Q: What does DFT (PBEsol) give for the band of the bend of OH bonded to Si (mixed with the Si-O stretch of O bonded to Hf and Si; one mode per cell) at the reacting site after the step O-Hf(OMe)3* → O-HfH(OMe)2* + H2C=O (earlier: Hf(OMe)4 monomer binds at O-H and loses OMe as MeOH) on α-cristobalite SiO₂(101) surface with 4.9 single silanol groups per nm² (simulation cell of 1.6 nm²) (remark: not checked against measurements; another conformer than in r2SCAN+rVV10; the product may have lower forms; rough, from few k-points)?
A: The integrated IR absorption intensity per cell, summed over both in-plane polarisations is 24 km/mol.